HSE06 predicts that BeSn2O5 (Cmcm) has an energy of formation of -1.8 eV per atom. r2SCAN predicts that Y3CN (Imm2) has a calculated band gap of 0.0 eV. r2SCAN gives WP (P-6m2) a spin polarisation of the current, negative for the minority spin of 0.00 %, a lowest plasma frequency of any direction of 5.60 eV, a highest plasma frequency of any direction of 6.72 eV, a resistivity times mean free path of 10.6 10⁻¹⁶ Ω m², a resistivity times mean free path, along the best axis of 8.2 10⁻¹⁶ Ω m² and a resistivity times mean free path, along the worst axis of 12.3 10⁻¹⁶ Ω m². AMSET without the carriers' screening of phonons (r2SCAN's bands fitted to HSE06's, with spin-orbit coupling) gives SrLa2C6 (P21) a mobility of electrons at 900 K by AMSET of 6 cm²/(V s), a peak power factor with electrons at 900 K by AMSET of 8.8 μW/(cm K²), a Seebeck coefficient with 10¹⁹ electrons per cm³ at 900 K by AMSET of -464 μV/K, a peak figure of merit with electrons at 900 K for an assumed lattice of 0.57, a mobility of electrons at 900 K by AMSET along the second-best axis of 6 cm²/(V s) and a rate at which polar phonons scatter electrons in the pure crystal at 900 K of 362.1 per ps. PBEsol gives Ta2Fe4GaAl (P4/mmm) a bulk modulus of 242 GPa. r2SCAN predicts that the (01-12) surface of TlPbZrTaO6 (R3m) has a surface energy of 0.8 J/m². r2SCAN gives RuBe4Si (F-43m) a volume of 9 Å³ per atom. HSE06 gives Li3Hf4Ni4In3Sn (R3m) a calculated least direct gap of 0.70 eV, a density of 9.84 g/cm³ and an energy above competing phases of 45 meV/atom. G0W0 from r2SCAN, before the exciton gives CaTi2O5 (Cmcm) a calculated band gap by G0W0, before the exciton of 4.36 eV. r2SCAN+rVV10 gives the (010) facet of CsLaCuTe3 (Cmcm) a work function of 3.2 eV. r2SCAN+rVV10 predicts that the (211) surface of CdIn (P4/mmm) has a surface energy of 0.6 J/m². r2SCAN, for the best-conducting or the mean polarisation gives NiPdSi2 (Pmc21) (remark: above a zero of ε1 at 1.44 eV that is too damped to count) an energy of the lowest plasmon for the best-conducting or the mean polarisation of 20.20 eV. r2SCAN+rVV10 gives GaSbSe (P-3m1) an energy of formation of -0.4 eV per atom. HSE06 predicts that Ag2In2Te3Se (C2) has a calculated least direct gap of 0.95 eV and a calculated band gap with spin-orbit coupling of 0.76 eV. Boltzmann equation in the hybrid HSE06 gives schiavinatoite (NbBO4) (temperature: 300) a mean lattice thermal conductivity at 300 K by the Boltzmann equation in HSE06 of 40.56 W/(m K), a lattice thermal conductivity in its worst direction at 300 K by the Boltzmann equation in HSE06 of 36.03 W/(m K), a ratio of the best direction's lattice thermal conductivity to the worst's at 300 K by the Boltzmann equation in HSE06 of 1.38, a mean width of the phonons, as a share of their frequency, at 300 K by the Boltzmann equation in HSE06 of 0.62 % and a share of the lattice thermal conductivity that is tunnelling between modes at 300 K by the Boltzmann equation in HSE06 of 1.27 %. HSE06 predicts that RbNbS2 (P-6m2) has a calculated band gap of 1.0 eV. r2SCAN gives LuHfHO3 (R3m) a volume of 11 Å³ per atom. PBEsol predicts that Ni3InGa2 (P212121) has a shear modulus of 48 GPa and a Young's modulus of 130 GPa. r2SCAN gives CoNi3H8 (Pm-3m) an energy of formation of 0.1 eV per atom. Meep, on r2SCAN with the gap of HSE06 predicts that ScTaCo2BiSb (I-4) has a wire-grid extinction ratio at 365 nm of 43.2 dB and a wire-grid transmittance at 365 nm of 62 %. r2SCAN gives Ag2BiZn2GaTe2O12 (I41/acd) a density of 6.95 g/cm³, an energy above competing phases of 50 meV/atom and a cohesive energy of 3.84 eV/atom. r2SCAN gives Sr3Ta2Si2N8 (Pca21) a bulk modulus of 93 GPa. r2SCAN predicts that Be7SiN6 (P-3m1) has a calculated least direct gap of 3.75 eV. r2SCAN+U with independent particles and r2SCAN+U's gap, at long wavelengths predicts that LuCuO3 (Pbcm) has a long-wave birefringence by independent particles of 0.593 and a long-wave refractive index by independent particles of 2.81.